First-principles data

Calculations on C on O's site next to interstitial F in monoclinic HfO2 [P21/c] with HSE06 (remark: C_O–F_i(+3) can rearrange into a lower defect; C_O–F_i can rearrange into a lower defect) yield a metastable transition level above valence band (+3/+2) of 2.88 eV and a metastable transition level below conduction band (+3/+2) of 2.81 eV.

Calculations on Zn-site Li in kesterite copper zinc germanium sulfide (optimal growth conditions for forming the defect) with r²SCAN with HSE06 band edges yield a formation energy with Fermi level at valence band top (charge 0) of 0.92 eV and a formation energy with Fermi level at valence band top (charge -1) of 1.00 eV.